First-principles data

| Compound | Case | Functional | Remark | Result |
|---|---|---|---|---|
| amorphous phase of In-Ga-Zn-O with 3:1:2 cation stoichiometry | O atom (bonded to 3 In and 1 Zn; 3.75 Å from the defect) at interstitial H (charge +1; as a hydroxyl; nearest metals In at 2.6 Å, In at 2.6 Å, In at 2.7 Å, In at 3.1 Å and In at 3.3 Å) | r²SCAN | not checked against measurements; a learned potential made the glass; without the cell's charged background, about 0.2 eV higher per unit of positive charge; with the core hole its sign may differ | O 1s binding energy shift without final-state effects, relative to the O average in the defect-free film 0.32 eV; defect-induced initial-state shift in the O 1s binding energy of the same atom 0.10 eV |
| Si-Ge bond rupture by the HF₂⁻ anion in aqueous media for the native-oxide-capped SiGe cluster model Si(OSiH₃)₂(GeH₃)-GeH₃ | plus 3 explicit H2O, etchant conc. 1 M, proceeding associatively | ωB97M-V/SMD//B3LYP-D4 | this method missed its lab check; ωB97M-V's barriers for Ge and SiGe are far above those from measured etch rates | overall free-energy barrier ΔG‡ (25 °C, largest climb from the reactants or any earlier minimum) 49.0 kJ mol⁻¹; log10 of the reaction rate per bond in 1/s from the Eyring equation at 25 °C with 1 M etchant 4.2; common logarithm of the per-bond second-order rate constant k2 in L mol⁻¹ s⁻¹ (Eyring theory, 25 °C, infinite dilution) 4.2 |